{"formula": "FePt3", "sg": "P4/mmm", "case": "Ag substituting for Pt (site 1 of 2), 1 in 24", "xc": "PET-OMat-S (machine-learned potential)", "energy of substitution [eV]": 0.7}
{"formula": "Ga4Al3As4Sb3", "sg": "P1", "case": "C substituting for As (site 3 of 4), 1 in 8", "xc": "PET-MAD-S 1.6+D3(BJ) (machine-learned potential)", "energy of substitution [eV]": 2.5}
{"formula": "ordered InAs0.375Sb0.625", "sg": "Cm", "case": "Si substituting for As (site 2 of 3), 1 in 9", "xc": "PET-OMat-S (machine-learned potential)", "energy of substitution [eV]": 1.3}
{"formula": "SnGe2Si4", "sg": "P1", "case": "Tl substituting for Sn (next to 1 Ge, 1 Si and 2 Sn), 1 in 4", "xc": "mBEEF", "remark": "doubtful: it includes the strain energy of another functional's geometry", "energy of substitution [eV]": 0.3}
{"formula": "SnSb2Te4", "sg": "R-3m", "case": "Co substituting for Sn, 1 in 4", "xc": "vdW-DF2", "remark": "doubtful: it includes the strain energy of another functional's geometry", "energy of substitution [eV]": 1.8}
{"formula": "Li2FeBr4", "sg": "Cmmm", "case": "Cr substituting for Fe, 1 in 4", "xc": "HSE", "energy of substitution [eV]": -0.4}
{"formula": "Pt2Si", "sg": "P31m", "case": "Fe substituting for Si (9-fold site), 1 in 9", "xc": "PET-OMat-S (machine-learned potential)", "energy of substitution [eV]": 2.1}
{"formula": "Ruddlesden-Popper Ba2SnO4", "case": "Ru substituting for Sn, 1 in 5", "xc": "r²SCAN", "energy of substitution [eV]": 2.3}
{"formula": "Sc2AsSb", "sg": "P63/mmc", "case": "Sn substituting for Sb, 1 in 8", "xc": "r2SCAN+D3(BJ)+SOC", "remark": "doubtful: it includes the strain energy of another functional's geometry", "energy of substitution [eV]": 1.4}
{"formula": "Ba2CdSe3", "sg": "Pnma", "case": "Bi substituting for Cd, 1 in 8", "xc": "DFT-LDA", "remark": "doubtful: it includes the strain energy of another functional's geometry", "energy of substitution [eV]": 2.3}
{"formula": "CrTi3TaC5", "sg": "R3m", "case": "Nb substituting for Ti (site 3 of 3), 1 in 12", "xc": "MACE-MPA-0 (machine-learned potential)", "energy of substitution [eV]": 0.7}
{"formula": "Zr6CuGa2", "sg": "P31m", "case": "Ge substituting for Ga, 1 in 12", "xc": "DFT-LDA", "remark": "doubtful: it includes the strain energy of another functional's geometry", "energy of substitution [eV]": -0.7}
{"formula": "K2Mo3As3", "sg": "P-6m2", "case": "vanadium substituting for Mo (site 2 of 2), 1 in 12", "xc": "HSE", "energy of substitution [eV]": -0.4}
{"formula": "Bi2Te3-type In2Te3", "sg": "R-3m", "case": "Se substituting for In, 1 in 14", "xc": "MACE-MPA-0 (machine-learned potential)", "remark": "doubtful: it includes the strain energy of another functional's geometry", "energy of substitution [eV]": 0.9}
{"formula": "BeCd4Te5", "sg": "I-4", "case": "Tl substituting for Cd, 1 in 12", "xc": "r2SCAN+rVV10", "remark": "doubtful: it includes the strain energy of another functional's geometry", "energy of substitution [eV]": 1.3}
{"formula": "TaNb2Ru5", "sg": "Pbam", "case": "Ti substituting for Ta, 1 in 4", "xc": "HSE", "remark": "doubtful: it includes the strain energy of another functional's geometry", "energy of substitution [eV]": -0.4}
{"formula": "Ag2FeSnSe4", "sg": "Pmn21", "case": "Sb substituting for Sn, 1 in 4", "xc": "GGA-PBEsol", "remark": "doubtful: it includes the strain energy of another functional's geometry", "energy of substitution [eV]": 0.7}
{"formula": "GaI2", "sg": "Cm", "case": "Br substituting for I (site 3 of 3), 1 in 16", "xc": "optB86b-vdW", "remark": "doubtful: it includes the strain energy of another functional's geometry", "energy of substitution [eV]": -0.4}
{"formula": "Ir3Si", "sg": "I4/mcm", "case": "Hf substituting for Ir (13-fold site), 1 in 24", "xc": "MACE-MPA-0 (machine-learned potential)", "energy of substitution [eV]": -1.5}
{"formula": "TaW3Se6Te2", "sg": "P3m1", "case": "P substituting for Se (site 6 of 6), 1 in 18", "xc": "r2SCAN+D3(BJ)", "energy of substitution [eV]": 1.2}
{"formula": "LuCo3B2", "sg": "P6/mmm", "case": "Sc substituting for Lu, 1 in 6", "xc": "r²SCAN", "energy of substitution [eV]": -0.1}
{"formula": "Co2PtTe4", "sg": "I41/amd", "case": "Se substituting for Te, 1 in 16", "xc": "r²SCAN", "energy of substitution [eV]": 0.0}
{"formula": "Zr2TiNi4Sb4", "sg": "I-42m", "case": "Pb substituting for Sb (site 1 of 2), 1 in 12", "xc": "DFT-LDA", "remark": "doubtful: it includes the strain energy of another functional's geometry", "energy of substitution [eV]": 1.4}
{"formula": "TaRh2Zn", "sg": "I4/mmm", "case": "Cu substituting for Zn, 1 in 8", "xc": "r²SCAN", "energy of substitution [eV]": 0.5}
{"formula": "NiAs-type PtSn", "sg": "P63/mmc", "case": "Hf substituting for Sn, 1 in 16", "xc": "HSE", "energy of substitution [eV]": -0.9}
{"formula": "CuTi2Te4", "sg": "I41/amd", "case": "In substituting for Cu, 1 in 4", "xc": "GGA-PBEsol", "energy of substitution [eV]": 0.3}
{"formula": "NaInTiF6", "sg": "P312", "case": "Cl substituting for F, 1 in 18", "xc": "SevenNet-0 (machine-learned potential)", "energy of substitution [eV]": 2.1}
{"formula": "Au6Ag", "sg": "P4/mmm", "case": "Zn substituting for Ag, 1 in 4", "xc": "GGA-PBEsol", "remark": "doubtful", "energy of substitution [eV]": -0.4}
{"formula": "SmCuSi", "sg": "P63/mmc", "case": "As substituting for Si, 1 in 8", "xc": "SevenNet-0 (machine-learned potential)", "energy of substitution [eV]": -1.1}
{"formula": "La2PdCu3Al4", "sg": "P-4m2", "case": "Sn substituting for Al (site 1 of 3), 1 in 16", "xc": "AM05", "remark": "doubtful: it includes the strain energy of another functional's geometry", "energy of substitution [eV]": -0.3}
{"formula": "Y3Sc5N8", "sg": "Cm", "case": "C substituting for N (site 4 of 8), 1 in 16", "xc": "r²SCAN", "energy of substitution [eV]": 4.2}
{"formula": "MgCd3SeTe3", "sg": "Amm2", "case": "Sb substituting for Se, 1 in 4", "xc": "GGA-PBEsol", "energy of substitution [eV]": 1.9}